MoCu4Al (Cmmm) / DFT (PBEsol) / density of states within about 0.2 eV of the Fermi energy 0.514 states/eV per atom / Voigt–Reuss–Hill shear modulus 61.51 GPa / polycrystalline Young's modulus (Hill) 164.9 GPa / intraband plasma frequency ω_p (isotropic average) 4.188 eV / ρ_0λ averaged over transport directions 12.24 10⁻¹⁶ Ω m² / polycrystalline Poisson's ratio ν (Hill average) 0.341